## alpha-aluminium oxide (space group R-3c, No. 167), hydrogen–zinc defect pair (H_i–Zn_Al), charge 0, C1 symmetry, atom: the defect's H, with 1 O as neighbours
r²SCAN results
highest single-atom vibrational wavenumber with all other atoms frozen: 3094 cm-1
middle principal Einstein frequency of the atom with the rest of the lattice held fixed: 1267 cm-1
Einstein wavenumber along the softest principal axis (all other atoms fixed): 975 cm-1

## beta-silicon nitride (space group P63/m, No. 176), oxygen–vacancy defect pair (O_i–v_Si), charge -3, Cs symmetry, atom: the defect's O, with 1 N as neighbours
HSE06 at r2SCAN's lattice results
remark: the defect has a further local mode, which wasn't calculated
highest single-atom vibrational wavenumber with all other atoms frozen: 878 cm-1

## diamond cubic silicon, oxygen–hydrogen defect pair (O_i–H_i), charge +1, Cs symmetry, atom: the defect's O, with 2 Si as neighbours
r²SCAN results
highest single-atom vibrational wavenumber with all other atoms frozen: 943 cm-1
middle principal Einstein frequency of the atom with the rest of the lattice held fixed: 368 cm-1
Einstein wavenumber along the softest principal axis (all other atoms fixed): 191 cm-1

## monoclinic hafnium dioxide, hydrogen–tungsten defect pair (H_i–W_Hf), charge -1, C1 symmetry, atom: the defect's H, with 1 W as neighbours
r²SCAN results
highest single-atom vibrational wavenumber with all other atoms frozen: 2193 cm-1
middle principal Einstein frequency of the atom with the rest of the lattice held fixed: 1202 cm-1
Einstein wavenumber along the softest principal axis (all other atoms fixed): 729 cm-1

## alpha-quartz SiO2 (space group P3221), C on O's site next to interstitial Na, charge -1, C1 symmetry, atom: the defect's C, with 3 Si as neighbours
r²SCAN results
highest single-atom vibrational wavenumber with all other atoms frozen: 1045 cm-1
middle principal Einstein frequency of the atom with the rest of the lattice held fixed: 966 cm-1
Einstein wavenumber along the softest principal axis (all other atoms fixed): 396 cm-1

## 4H-silicon carbide, hydrogen–oxygen defect pair (H_i–O_C), 4H polytype, charge -1, C1 symmetry, atom: the defect's O, with 2 Si as neighbours
r²SCAN results
highest single-atom vibrational wavenumber with all other atoms frozen: 888 cm-1
middle principal Einstein frequency of the atom with the rest of the lattice held fixed: 359 cm-1
Einstein wavenumber along the softest principal axis (all other atoms fixed): 319 cm-1

## beta-gallia, vacancy–nitrogen defect pair (VGa–NO), charge +4, at a 4-fold site of Ga and a 4-fold site of O, C1 but nearly Cs symmetry, atom: the defect's N, with 3 O as neighbours
r²SCAN results
highest single-atom vibrational wavenumber with all other atoms frozen: 1203 cm-1
middle principal Einstein frequency of the atom with the rest of the lattice held fixed: 1168 cm-1
Einstein wavenumber along the softest principal axis (all other atoms fixed): 681 cm-1

## cubic Y2O3 (space group Ia-3), Si on Y's site next to a vacancy of Y, charge -2, C1 symmetry, atom: the defect's Si, with 4 O as neighbours
r²SCAN results
highest single-atom vibrational wavenumber with all other atoms frozen: 644 cm-1
middle principal Einstein frequency of the atom with the rest of the lattice held fixed: 575 cm-1
Einstein wavenumber along the softest principal axis (all other atoms fixed): 555 cm-1

## hexagonal gallium(III) nitride, hydrogen–tin defect pair (H_i–Sn_Ga), charge 0, Cs symmetry, atom: the defect's H, with 1 Sn and 2 Ga as neighbours
r²SCAN results
highest single-atom vibrational wavenumber with all other atoms frozen: 1703 cm-1
middle principal Einstein frequency of the atom with the rest of the lattice held fixed: 1275 cm-1
Einstein wavenumber along the softest principal axis (all other atoms fixed): 1154 cm-1

## InGaZnO4 (space group P2/m), N on O's site, Ga and Zn ordered in rows, charge 0, Cs symmetry, atom: the defect's N, with 2 Ga and 1 Zn as neighbours
r²SCAN results
highest single-atom vibrational wavenumber with all other atoms frozen: 644 cm-1
middle principal Einstein frequency of the atom with the rest of the lattice held fixed: 585 cm-1
Einstein wavenumber along the softest principal axis (all other atoms fixed): 368 cm-1

## bixbyite indium sesquioxide (space group Ia-3, No. 206), carbon–carbon defect pair (CO–CO), charge +2, C2 symmetry, atom: one of the defect's two C, with 1 C and 2 In as neighbours
r²SCAN results
highest single-atom vibrational wavenumber with all other atoms frozen: 1337 cm-1
middle principal Einstein frequency of the atom with the rest of the lattice held fixed: 451 cm-1
Einstein wavenumber along the softest principal axis (all other atoms fixed): 217 cm-1

## 2H-aluminum nitride, carbon–beryllium defect pair (CN–BeAl), charge 0, C3v symmetry, atom: the defect's C, with 3 Al as neighbours
RPBE at r2SCAN's lattice results
highest single-atom vibrational wavenumber with all other atoms frozen: 719 cm-1